formula & symmetry & system & theory & substitution energy E$_{sub}$ [eV] \\
\hline
magnesium zinc rhodium oxide (MgZnRhO$_{4}$) & Imma, No. 74 & Al substituting for Zn (AlZn), sublattice concentration 1/4 & r2SCAN meta-GGA & -4.40 \\